DFT results

GGA-PBEsol predicts that LaPtSi2 (space group R-3m) has a (ρλ)_avg over directions of 16.64 10⁻¹⁶ Ω m², a basal-plane resistivity scaling figure of merit (ρ0λ) of 16.65 10⁻¹⁶ Ω m², a ρ × λ parallel to the c axis of 16.61 10⁻¹⁶ Ω m², a VRH Poisson's ratio of 0.291, a longitudinal wave speed cL in a polycrystal of 4.909 km/s and a polycrystalline transverse sound velocity of 2.664 km/s. rigid-ion Morse (force field) gives Ca2SiGeO6 (space group Fm-3m) a cell volume per atom of 10.1 Å3/atom. r2SCAN+D3(BJ) gives Au2Ag8InSb (space group C2/m) (at 2.5 GPa) (remark: doubtful) a density of states within about 0.4 eV of the Fermi energy of 0.231 states/eV per atom. PET-MAD-S 1.6 (machine-learned potential) gives Sc6AsPS4 (space group C2/m) a cell volume per atom of 18.4 Å3/atom.